DFT results

Compound	Symmetry	System	Functional	Remark	Result	measured
Mg8InTe6Se3	No. 1	-	HSEsol	-	enthalpy of formation -1.03 eV per atom	-
stumpflite (PtSb)	-	(10-11) surface	r2SCAN meta-GGA	-	work function 4.82 eV	-
AlGeAsO6	No. 31	-	r2SCAN meta-GGA	-	enthalpy of formation -2.02 eV per atom	-
CaZrTeO6	P312	-	r2SCAN meta-GGA	-	compression modulus 103 GPa	-
Ca15Mg6Sb4As2S12	No. 12	-	HSE06 hybrid DFT	-	theoretical smallest direct gap 2.38 eV; theoretical band gap with SOC 1.98 eV	-
CsSiCl2F3	No. 5	-	r2SCAN+rVV10	-	enthalpy of formation -2.74 eV per atom	-
Sc4Mg3Si2	No. 10	-	r2SCAN meta-GGA	-	theoretical band-gap energy 0.00 eV	-
V9Te8	No. 156	-	r2SCAN meta-GGA	-	maximum local magnetic moment 2.62 μ_B; saturation magnetic polarisation Js 0.15 T	-
triclinic RhBi2	-	-	r2SCAN+rVV10	-	compression modulus 47 GPa	-
MgS	No. 83	-	r2SCAN meta-GGA	-	enthalpy of formation -1.63 eV per atom	MgS (niningerite, Fm-3m): formation enthalpy = -348 kJ/mol (298.15 K)
Ta5Se2	P4/mnc	-	r2SCAN+rVV10	-	magnetization M 0.00 μB/atom	-
BaCd26S27	No. 225	-	r2SCANh	-	enthalpy of formation -0.81 eV per atom	-
Bi3GaO6	No. 36	-	r2SCAN meta-GGA	-	self-trapped hole level depth 1.43 eV; STH binding energy 0.50 eV	-
MgSn3O7	No. 2	-	HSE06 hybrid DFT	-	average volume per atom 11.8 Å3/atom	-
Ca3GeSi2O9	No. 2	-	r2SCAN meta-GGA	-	shear elastic modulus 47 GPa; E-modulus 120 GPa	-
GdFe15InSi15O48	No. 1	-	r2SCAN+U	the magnetic order is undecided	saturation magnetic polarisation Js 0.25 T; energy of the lowest non-ferromagnetic order relative to the ferromagnetic state -11 meV per magnetic atom	-
K2Th2O5	C2/m	-	r2SCAN meta-GGA	-	density ρ 5.51 g/cm^3; ΔE vs. competing phases 168 meV per atom; cohesive energy per atom 6.19 eV per atom	-
LaAlSi	No. 109	(112) surface	r2SCAN meta-GGA	-	molecular H2 adsorption energy (DFT, r2SCAN) -0.15 eV	-
NiAs-type TiSb	-	spin polarization neglected	r2SCAN meta-GGA	-	density ρ 6.40 g/cm^3; cohesive energy per atom 4.18 eV per atom; total density of states (TDOS) at EF 0.83 per eV per atom	-
CsNbTeO6	No. 74	-	DFT (PBEsol)	-	compression modulus 119 GPa	-
cation-ordered rock-salt Li3NbO4	-	-	r2SCAN meta-GGA	-	density ρ 3.99 g/cm^3; ΔE vs. competing phases -35 meV per atom; cohesive energy per atom 5.44 eV per atom	-
TlLuCoTeO7	No. 74	-	r2SCAN+U	-	maximum local magnetic moment 2.62 μ_B; saturation magnetic polarisation Js 0.00 T; energy of the lowest non-ferromagnetic order relative to the ferromagnetic state -10.2 meV per magnetic atom	-
Nb2PtTe6	C2/m	-	r2SCAN+D4	-	average volume per atom 27.7 Å3/atom	-
Li2CdGeSe4	No. 121	-	r2SCAN+rVV10	-	shear elastic modulus 16 GPa; E-modulus 41 GPa	-
Au3Sn	No. 194	-	r2SCAN+rVV10	-	density ρ 15.54 g/cm^3; ΔE vs. competing phases 56 meV per atom; cohesive energy per atom 3.74 eV per atom; total density of states (TDOS) at EF 0.28 per eV per atom	-
MgRu3Os3Al2Si7	No. 2	-	r2SCAN+rVV10	-	average volume per atom 14.0 Å3/atom	-
Pa2Ni9P	No. 47	-	r2SCAN meta-GGA	-	compression modulus 204 GPa	-
LaAlGeTe	P-3m1	-	r2SCAN+rVV10	-	compression modulus 34 GPa	-
Cu2Mg11Zn15Te27	No. 160	-	r2SCAN meta-GGA	-	average volume per atom 29.9 Å3/atom	-
AgSbSiO5	No. 15	neutral O monovacancy, O-rich growth conditions	r2SCAN meta-GGA	-	defect formation enthalpy ΔHf 3.22 eV	-
Pt14ZnGe	No. 160	(0001) surface	r2SCAN meta-GGA	-	specific surface energy 1.40 J/m2	-
Li2ZnF4	No. 227	-	G₀W₀@r2SCAN (with r2SCAN's spin-orbit coupling added)	-	theoretical minimum direct band gap (G0W0+SOC) 10.05 eV; theoretical G0W0+SOC direct–fundamental gap difference 0.00 eV	-